{"formula": "Sb replacing Si at site 5, coordinated by 7 Ti and 1 Ge, in the amorphous layer of an a-Ti0.50(Si,Ge)0.50/Si0.5Ge0.5 contact (sample 21)", "xc": "r²SCAN (VASP, relaxed, spin orbit: False)", "segregation energy E_seg from the bulk [eV]": -1.35, "electron SBH shift [eV]": 0.116, "volume expansion caused by the dopant [Å^3]": 10.3}
{"formula": "sample 1 of the contact of amorphous Ti0.50Si0.50 on silicon with Si replaced by As at plane 5, site 1 (4 Si neighbours)", "xc": "r²SCAN (VASP, relaxed)", "segregation energy E_seg from the bulk [eV]": -0.195, "electron SBH shift [eV]": -0.590, "volume expansion caused by the dopant [Å^3]": 2.78}
{"formula": "oxygen on a monolayer of Ag on Rh on Ag(111) at +1% strain", "xc": "PET-MAD (a learned potential)", "adsorption energy E_ads of O at 1/4 monolayer [eV]": -1.37, "differential Ead of O (θ from 1/4 to 1/2 ML) [eV]": -0.386, "differential O adsorption energy from 1/2 to 1 ML [eV]": 0.7, "wavenumber of the perpendicular mode of adsorbed O at 1/4 ML [1/cm]": 386}
{"formula": "arsenic diffusion via O–Si⁴⁺–O around site 27 in SiO2/Si(111) interface model D (∠Si–O–Si = 148° and 131°)", "xc": "PET-MAD (a learned potential)", "formation energy referenced to the atom in crystalline Si [eV]": 5.28, "reaction energy ΔE for the diffusion step [eV]": 0.0333}
{"formula": "Si⁰ → Si²⁺ → O hop of Li in Si(001)/SiO2 interface model B (entry 30, d_Si-Si = 2.37 Å, θ_Si-O-Si = 143°, strain ε = +1.0%, q = +1)", "xc": "PET-MAD (a learned potential)", "reaction energy ΔE for the diffusion step [eV]": -1.31, "hopping barrier [eV]": 0.0160}
{"formula": "chemisorbed oxygen on Ta/Mo(110) capped with one monolayer of Mo (+4% strain)", "xc": "PET-MAD (a learned potential)", "adsorption energy E_ads of O at 1/4 monolayer [eV]": -5.22, "differential Ead of O (θ from 1/4 to 1/2 ML) [eV]": -4.87, "differential O adsorption energy from 1/2 to 1 ML [eV]": -4.30, "wavenumber of the perpendicular mode of adsorbed O at 1/4 ML [1/cm]": 437}
{"formula": "C for Si in plane 1 (site 3, with 2 Zr and 4 Si as neighbours) at a contact of amorphous Zr0.50Si0.50 on Si, sample 3", "xc": "r²SCAN (VASP, relaxed)", "segregation energy E_seg from the bulk [eV]": 0.0735, "electron SBH shift [eV]": 0.155, "volume expansion caused by the dopant [Å^3]": -18.2}
{"formula": "silicon diffusion step along Si³⁺–O–Ge (Si⁴⁺ replaced by Ge) at a -0.1% strained SiO2/Si(110) interface (model A, crossing no. 1, Si–O–Si bond angle of 125°)", "xc": "HSE06 (VASP, on a learned potential's structure)", "formation energy referenced to the atom in crystalline Si [eV]": 3.34, "reaction energy ΔE for the diffusion step [eV]": -1.15}
{"formula": "Ga_Si at the a-Ti0.50Si0.50/Si contact (sample 19, plane 2, site 4, neighbours: 1 Ti, 4 Si)", "xc": "PET-MAD (a learned potential, unrelaxed)", "segregation energy E_seg from the bulk [eV]": -0.207}
{"formula": "Ir Σ3(111) GB with interstitial O at site 2", "xc": "LDA (SIESTA, on a learned potential's structure, basis: double-ζ polarised, mesh ang: 56, transmission mesh ang: 130)", "grain boundary specific resistivity [fΩ m²]": 0.6189}
{"formula": "O adsorbed on monolayer Pt on Ir(111) after exposure to 100 L of O2 at 300 K", "xc": "the mean of r²SCAN and BEEF-vdW", "differential adsorption energy of atomic oxygen at the coverage reached [eV]": -0.636, "integral adsorption energy per O atom [eV]": -0.567}
{"formula": "Ge hopping along Si¹⁺-O-Pt(for Si⁴⁺) at a Si(110)/SiO2 interface, model D (across 16: Si-O-Si 140°)", "xc": "PET-MAD (a learned potential)", "formation energy referenced to the atom in crystalline Si [eV]": 1.26, "reaction energy ΔE for the diffusion step [eV]": 0.100}
{"formula": "C-doped Ru (10-14) GB (interstitial site 1)", "xc": "LDA (SIESTA, on a learned potential's structure, single-ζ)", "grain boundary specific resistivity [fΩ m²]": 0.6368}
{"formula": "a (21-30) grain boundary in Ru, second form", "xc": "DFT-r2SCAN", "interfacial energy of the grain boundary [J/m^2]": 1.92, "excess volume per unit grain boundary area [Å]": 0.256, "grain boundary specific resistivity [fΩ m²]": 1.057}
{"formula": "Si migration along Si¹⁺–Si¹⁺–O at the Si(111)/SiO2 interface (model A, entry 16, Si–Si bond length 2.30 Å, Si–O–Si angle 135°)", "xc": "PET-MAD (a learned potential)", "formation energy referenced to the atom in crystalline Si [eV]": 3.53, "reaction energy ΔE for the diffusion step [eV]": -1.95}
{"formula": "a (20-23) grain boundary in Ru, second form, with O in hole 1 and O in hole 2 and O in hole 3", "xc": "PET-MAD (a learned potential)", "energy of segregation per defect [eV]": -1.90, "interfacial energy of the grain boundary [J/m^2]": -1.39, "excess volume per unit grain boundary area [Å]": 0.995}
{"formula": "Al hopping along Si⁰-Si²⁺-O at a rough Si(001)/SiO2 interface (entry 8: Si-Si 2.30 Å, Si-O-Si 132°) with charge +2", "xc": "DFT-HSE06", "reaction energy ΔE for the diffusion step [eV]": -0.694, "hopping barrier [eV]": 0.749}
{"formula": "Σ5(310) grain boundary in Cu with substitutional S at the loose site", "xc": "PET-MAD (a learned potential)", "energy of segregation per defect [eV]": -0.527, "excess volume per unit grain boundary area [Å]": 1.17}
{"formula": "formation of Cl3Si–SiF2–AsH2 from SiF2 and Cl3Si–AsH2 by insertion", "xc": "CCSD(T) at the basis limit", "dissociation energy of the complex back to reactants [kJ/mol]": 5.80, "activation barrier for insertion [kJ/mol]": 91.43, "product energy relative to separated reactants [kJ/mol]": -122.61}
{"formula": "Si0.5Ge0.5 contacted by amorphous Ti0.33(Si,Ge)0.67 (sample 3) with P in place of Ge at site 3 of plane 2 (neighboring atoms: 1 Ge, 3 Si)", "xc": "PET-MAD (a learned potential, unrelaxed)", "segregation energy E_seg from the bulk [eV]": -0.459}
{"formula": "Σ13(510) grain boundary in Cu (second structure) with substitutional C at the tight site", "xc": "r²SCAN (our DFT code, relaxing)", "energy of segregation per defect [eV]": -0.968, "excess volume per unit grain boundary area [Å]": 0.397, "grain boundary specific resistivity [fΩ m²]": 0.4097}
{"formula": "Pb hopping along Ge(for Si¹⁺)-Si¹⁺-O at a Si(110)/SiO2 interface, model D (entry 51: Si-Si 2.46 Å, Si-O-Si 149°) at +3.0% strain", "xc": "DFT-HSE06", "reaction energy ΔE for the diffusion step [eV]": 0.034, "hopping barrier [eV]": 0.459}
{"formula": "oxygen on a monolayer of Pd on Rh on Ir(111) at +1% strain", "xc": "the mean of r²SCAN and BEEF-vdW", "adsorption energy E_ads of O at 1/4 monolayer [eV]": -1.03, "differential Ead of O (θ from 1/4 to 1/2 ML) [eV]": -0.421, "differential O adsorption energy from 1/2 to 1 ML [eV]": 0.77, "work function at 1/4 ML relative to the clean surface [eV]": 0.77, "wavenumber of the perpendicular mode of adsorbed O at 1/4 ML [1/cm]": 440, "energy of surface–subsurface layer interchange in the presence of chemisorbed O [eV atom⁻¹]": -0.090}
{"formula": "formation of H3Sn–Ge(OH)2–OH from Ge(OH)2 and H3Sn–OH by insertion", "xc": "OrbMol (a learned potential, on PBE0 structures)", "activation barrier for insertion [kJ/mol]": 1.37, "product energy relative to separated reactants [kJ/mol]": -92.31}
{"formula": "S for Si in the film (site 3, with 7 Ti and 1 Si as neighbours) at a contact of amorphous Ti0.50Si0.50 on Si, sample 7", "xc": "r²SCAN (VASP, relaxed, force limit: 0.01)", "segregation energy E_seg from the bulk [eV]": -2.35, "electron SBH shift [eV]": -0.0076, "volume expansion caused by the dopant [Å^3]": -0.0390}
{"formula": "the insertion of InH into ClH2Si-Cl", "xc": "CCSD(T) (Psi4, basis: jun-cc-pV(T+d)Z)", "activation barrier for insertion [kJ/mol]": 67.37, "product energy relative to separated reactants [kJ/mol]": -44.31}
{"formula": "oxygen on a monolayer of Na on Y(0001)", "xc": "PET-MAD (a learned potential)", "adsorption energy E_ads of O at 1/4 monolayer [eV]": -6.43, "differential Ead of O (θ from 1/4 to 1/2 ML) [eV]": -6.78, "differential O adsorption energy from 1/2 to 1 ML [eV]": -6.64, "wavenumber of the perpendicular mode of adsorbed O at 1/4 ML [1/cm]": 263}
{"formula": "form 2 of the Σ5(100) twist CSL boundary in Mo", "xc": "PET-MAD (a learned potential)", "interfacial energy of the grain boundary [J/m^2]": 2.28, "excess volume per unit grain boundary area [Å]": 0.263}
{"formula": "In for Si in plane 2 (site 1, with 4 Si as neighbours) at a contact of amorphous Ti0.33Si0.67 on Si, sample 2", "xc": "DFT-r2SCAN", "volume expansion caused by the dopant [Å^3]": 9.03, "residual energy after dopant removal [eV]": 0.00024, "magnitude of the irreversible volume change left after dopant removal [Å^3]": 0.40}
{"formula": "Rh Σ5(310) grain boundary with substitutional Cl at both the loose and tight sites", "xc": "PET-MAD (a learned potential)", "energy of segregation per defect [eV]": -1.10, "interfacial energy of the grain boundary [J/m^2]": -0.188, "excess volume per unit grain boundary area [Å]": 1.96}
{"formula": "hydrogen diffusion via O-Si⁴⁺-O around site 16 in thick SiO2/Si(001) interface model D (Si-O-Si bond angles of 131° and 139°)", "xc": "r²SCAN (CP2K, relaxed)", "reaction energy ΔE for the diffusion step [eV]": 0.598, "hopping barrier [eV]": 1.11}
{"formula": "P hopping along Si³⁺-O-Ge(for Si⁴⁺) at a rough Si(001)/SiO2 interface (across 28: Si-O-Si 163°)", "xc": "DFT-HSE06", "formation energy referenced to the atom in crystalline Si [eV]": 3.85, "reaction energy ΔE for the diffusion step [eV]": -0.981}